Calculated properties

1. Li2Zn2GaSb in #6, under biaxial strain of -1.2% in the (001) plane: SevenNet-l3i5 (machine-learned potential) E_strain 1.354 meV per atom, mean in-plane normal stress in the tension-positive convention -0.971 GPa
2. germanium dioxide (GeO2) in #20, under biaxial strain of +2% in the (001) plane: PBEsol E_strain 1.867 meV per atom, mean in-plane normal stress in the tension-positive convention 1.221 GPa
3. BAs in P63/mmc, +4.5% uniaxial strain along [11-20]: rev-vdW-DF2 E_strain 32.72 meV per atom, longitudinal stress in uniaxial tension (+) or compression (−) 12.34 GPa
4. NbVGa6 in #12, +4.5% [100]/[010] shear strain: MACE-MPA-0 (machine-learned potential) E_strain 7.616 meV per atom, σ_shear 3.523 GPa
5. chalcopyrite copper indium diselenide in #122, +0.75% [100]/[001] shear strain: r2SCAN E_strain 0.142 meV per atom, σ_shear 0.246 GPa
6. Be4ReGa in #216, under uniaxial strain of +3% in the [111] direction: SevenNet-l3i5 (machine-learned potential) E_strain -1.754 meV per atom, longitudinal stress in uniaxial tension (+) or compression (−) 0.193 GPa
7. hcp rhenium, under biaxial strain of +3% in the (11-20) plane: EAM (force field) E_strain 53.69 meV per atom, mean in-plane normal stress in the tension-positive convention 19.34 GPa
8. CaZnO2 in #115, under biaxial strain of -0.75% in the (001) plane: rigid-ion Morse (force field) (remark: doubtful: it relaxed to a cell whose proportions differ from the given one's by over 8%) E_strain 1.231 meV per atom, mean in-plane normal stress in the tension-positive convention -2.019 GPa